Computed values

DFT (PBEsol) run on Ni2WTi (P4/mmm, no. 123), (110) surface, 5.6 Å film finished: work function = 4.2 eV
DFT-LDA run on TiMoS2Te2 (P3m1), neutral Ti vacancy, 24-atom cell finished: density of states within about 0.4 eV of the Fermi level = 0.266 states/eV per atom
rev-vdW-DF2 run on GeSb2Se4 (R3m, no. 160), 2D sheet, 1 layer (remark: doubtful) finished: ionization energy = 5.8 eV
DFT-LDA run on potassium chloride (KCl), (001) surface, 9.3 Å film finished: ionization energy = 6.4 eV; vs measured: KCl (Fm-3m): ionisation energy = 8.72 eV (photoelectric threshold)
DFT (r2SCAN) run on BaCd11 (I41/amd), Hg substituting for Cd (site 2 of 3), 1 in 22 finished: substitution energy = 0.1 eV
rev-vdW-DF2 run on TaWSe3Te (P3m1, no. 156) (remark: doubtful) finished: density of states within about 0.4 eV of the Fermi level = 0.418 states/eV per atom
DFT (PBE) run on GeSiCSn (P3m1, no. 156), (11-20) surface, 7.4 Å film (remark: doubtful: it includes the strain energy of another functional's geometry) finished: surface energy = 0.8 J/m²
MACE-MPA-0 (machine-learned potential) run on wurtzite cadmium selenide, (10-10) surface, 11.4 Å film finished: surface energy = 0.2 J/m²
vdW-DF-cx run on CoSBr (Pmmn, no. 59), 2D sheet, 1 layer finished: work function = 5.8 eV
DFT (PBEsol) run on Na2ZnSnO4 (C2/m), (010) surface, 6.3 Å film finished: ionization energy = 5.1 eV
DFT (PBE) run on ordered Zr0.25Ti0.75Si (Pm, no. 6), niobium substitutional on titanium (Nb_Ti) (site 2 of 3), 1 in 12 finished: substitution energy = 0.3 eV
DFT (PBEsol) run on InAlP2 (Pmc21) finished: formation energy = -0.4 eV per atom
HSE06@PBE run on ordered Mg0.5Cd0.5Se (Pmn21, no. 31), (010) surface, 8.5 Å film finished: theoretical band gap = 3.0 eV
DFT (PBE) run on titanium monoselenide (TiSe), thin (100)-oriented layer, about 10 Å thick, with S for the outermost Se finished: work function = 4.7 eV
DFT (r2SCAN) run on ordered PtGe0.5Si0.5, thin (001)-oriented layer, about 11 Å thick (on the ordered crystal's own axes) finished: density of states within about 0.2 eV of the Fermi level = 0.354 states/eV per atom
r2SCAN+D4 run on ZnHg2Cd5Se8 (Cm, no. 8) (remark: doubtful: it includes the strain energy of another functional's geometry) finished: formation energy = -0.6 eV per atom
DFT (r2SCAN) run on Ti8C5 (R-3m, no. 166), nitrogen substitutional on carbon (N_C) (site 2 of 3), 1 in 10 finished: density of states within about 0.4 eV of the Fermi level = 0.451 states/eV per atom
DFT (PBEsol) run on SnHgTi2 (Pmmm, no. 47), (110) surface, 7.3 Å film finished: density of states within about 0.2 eV of the Fermi level = 1.330 states/eV per atom
DFT (PBEsol) run on NiZrSi2 (Pmn21, no. 31) finished: density of states within about 0.2 eV of the Fermi level = 0.296 states/eV per atom
DFT-LDA run on LaNbO4 (I41/a), neutral La vacancy, 24-atom cell finished: net spin moment of the cell = 3 μB, largest spin moment on one atom = 0.272 μB
DFT (PBEsol) run on In3GaAs2Sb2 (Pm), neutral Cu interstitial, 32-atom cell, from the pure elements finished: formation energy = 0.5 eV
DFT (r2SCAN) run on PtNiGe (Pmmn), (100) surface, 4.2 Å film (remark: doubtful: it includes the strain energy of another functional's geometry) finished: surface energy = 1.4 J/m²
DFT (PBE) run on AgIr (P-6m2, no. 187) finished: theoretical band gap = 0.0 eV
r2SCAN+rVV10 run on Ga3AsSb2 (P3m1, no. 156) (remark: doubtful) finished: density of states within about 0.4 eV of the Fermi level = 0.039 states/eV per atom